Computed values

formula & space group & method & excess enthalpy over a mechanical mixture of P4/nmm LiSrAs and P4/nmm AgSrAs [meV/atom] \\
\hline
tetragonal LiAgSr₂As₂ & P4̄m2, no. 115 & SevenNet-l3i5+D3(BJ) (machine-learned potential) & -17.97 \\